At the r2SCAN+rVV10 level, Sc2Ge2TeF13 (P21/c, #14) shows a shear modulus of 35 GPa and a Young's modulus of 87 GPa.
According to r2SCAN+rVV10, Cu5TeS4 (I-4, #82) has a density of 5.20 g/cm³, a cohesive energy of 3.77 eV/atom and a states at Fermi level of 0.756 per eV per atom.
According to the learned potential PET-MAD, at its own relaxed structure and not DFT's, Mg3Ta2N4 (P63/mmc, #194) has a volume in a learned potential, at its own relaxed structure of 11.16 Å³ per atom, a formation energy in a learned potential, at its own relaxed structures of -0.785 eV per atom and an energy above rivals in a learned potential, at its own relaxed structures of 434 meV per atom.
According to r²SCAN, CaCuBi (P63/mmc, #194) has a volume of 24.8 Å³ per atom.